Calculated properties

Q: What does the study of a defect in HSE06 (with r²SCAN's lattice and size correction) give for an Al_Zn center in Zn4Be2As3N9 (space group P2_1)?
A: The HSE06 depth of the Al donor level below the CBM is 0.58 eV, the acceptor transition level of the defect above the valence band maximum (HSE06) is 3.26 eV and the HSE06 ionization energy of the deepest defect level, measured from the nearer band edge is 0.58 eV.